Calculated properties

At the transition-state theory on optB88-vdW//r2SCAN+rVV10 (no better than guessing on published processes) level, the initial uptake of (ethylcyclopentadienyl)(pyrrolyl)ruthenium with no inhibitor on bare TiN(100) versus amorphous Si3N4 with 4.3 NH2 and 4.3 NH per nm² (precursor at 10 Pa) (remark: r2SCAN+rVV10 missed its lab check on sticking probabilities; first steps on ideal surfaces, not a film's selectivity; one patch of a glass that a learned potential made; the slab has a lower form; this approach missed its lab check on selectivity; uptake on Si3N4 may be too high; uptake on TiN(100) may be too high) shows a log10 of the uptake rate on TiN(100) over that on Si3N4 (150 °C) of 6.6, a log10 of the uptake rate on TiN(100) over that on Si3N4 (250 °C) of 6.4 and a log10 of the uptake rate on TiN(100) over that on Si3N4 (350 °C) of 6.1.